DFT results

Si: the Si(001) surface with 1 Br, 1 Cl and 2 H added, structure 2938a1 was studied in DFT-r2SCAN, where its total energy change from the initial state equals -1.72 eV.